At the DFT-r2SCAN level, N on O's site near the interface of amorphous SiO2 on amorphous InGaZnO4 (6.5 Å into the amorphous InGaZnO4 from interface 1, at a site bonded to 1 Ga + 1 In + 1 Zn) (remark: one site in one model; the glass itself may hold the carrier; includes a wider rearrangement of the stack; a lower state of another sort isn't counted; not converged with the cell's size; an unsure charge correction; the same calculation in HSE06 missed its lab check) shows a thermodynamic transition level ε(+5/+4) relative to the valence band maximum of amorphous InGaZnO4 of 1.05 eV.
According to DFT-HSE06, V_O with 2 N substituting for 2 adjacent O, near the amorphous Al2O3/amorphous InGaZnO4 interface (in the amorphous Al2O3, 1.2 Å away from interface 1) (remark: one site in one model; the glass itself may hold the carrier; includes a wider rearrangement of the stack; an unsure charge correction; this method missed its lab check) has a thermodynamic transition level ε(+5/+4) relative to the valence band maximum of amorphous InGaZnO4 of 0.99 eV.
According to TASK, a Ga vacancy containing extra H near the interface of amorphous HfO2 on amorphous InGaZnO4 (in the amorphous InGaZnO4, 1.0 Å away from interface 1) (remark: one site in one model; the defect moves or rebonds away from this site; includes a wider rearrangement of the stack; the same calculation in HSE06 missed its lab check) has a thermodynamic transition level ε(0/-2) relative to the valence band maximum of amorphous InGaZnO4 of 1.09 eV.